Computed values

SrAs [P-62m] | HSEsol | magnetization M: 0.00 μ_B/atom